Computed values

Crystal	System	Method	Remark	In 1s BE shift (initial state only) vs. mean In BE of the defect-free film [eV]	Initial-state In 1s core-level shift (CLS) from the same atom's binding energy in the pristine structure [eV]
glassy InGaZnO4	In atom (bonded to 5 O; 2.56 Å from the defect) at interstitial H (charge +1; as a hydroxyl; nearest metals Ga at 2.6 Å, In at 2.6 Å, Zn at 2.6 Å, Zn at 2.9 Å and Ga at 3.2 Å)	r²SCAN	not checked against measurements; a learned potential made the glass; includes a lasting rearrangement of the glass; without the cell's charged background, about 0.2 eV higher per unit of positive charge; with the core hole its sign may differ	-0.08	-0.09